Computed values

Ca<sub>2</sub>RuH<sub>6</sub> (#225) by optB88-vdW => mean atomic volume 10.3 Å³ per atom
MgLi2SiTe4 (I-42m) by PET-OMat-S (machine-learned potential) => C44 14.96 GPa, Poisson's ratio (Voigt–Reuss–Hill average) 0.294, v<sub>L</sub> (polycrystal) 3.402 km/s, transverse sound velocity v<sub>t</sub> of the polycrystalline aggregate 1.838 km/s, elastic Debye temperature θ<sub>D</sub> 194.8 K
gallium telluride (GaTe) (#166), [11-20] axis strained uniaxially by -0.75% by rVV10 => electronic density of states near the Fermi level (within about 0.2 eV) 0.038 states/eV per atom, energy difference ΔE with respect to the unstrained lattice 0.306 meV atom⁻¹, uniaxial tensile stress (negative in compression) -0.422 GPa
Ti2CuAl3 (Cmmm) by r2SCAN+SOC => electronic density of states near the Fermi level (within about 0.2 eV) 0.492 states/eV per atom
Na2LaTlI6 (R3), at 3 GPa by r²SCAN => softest optical mode frequency at q = 0 (negative if unstable) 25.85 1/cm, mean high-frequency relative permittivity 4.257, mean long-wavelength refractive index 2.063, n<sub>e</sub> − n<sub>o</sub> -0.019
Ti3Ir2NiAl3 (P-62m), +4.5% biaxial strain in the (0001) plane by MACE-MPA-0 (machine-learned potential) => energy difference ΔE with respect to the unstrained lattice 40.98 meV atom⁻¹, mean in-plane stress σ<sub>∥</sub> (positive = tensile) 9.617 GPa
VW<sub>3</sub> (#123) by MACE-MPA-0 (machine-learned potential) => softest optical mode frequency at q = 0 (negative if unstable) 150.9 1/cm
ZnIn<sub>2</sub>SiO<sub>6</sub> (#146) by PBEsol => mean atomic volume 10.6 Å³ per atom
Ru<sub>4</sub>Ni<sub>2</sub>Al<sub>5</sub>Ga (#139) by PBEsol => bulk modulus B<sub>0</sub> 201 GPa
AgLu2AsSe2 (I-4m2) by r2SCAN+SOC => mean atomic volume 29.9 Å³ per atom
CsRb<sub>2</sub>Au<sub>3</sub>Sb<sub>2</sub> (#166) by PET-OMAD-S+D3(BJ) (machine-learned potential) (remark: without LO-TO splitting) => highest optical phonon frequency at Γ 202 1/cm
Nb<sub>2</sub>S<sub>5</sub> (#15) by PBEsol (remark: without LO-TO splitting) => highest optical phonon frequency at Γ 440 1/cm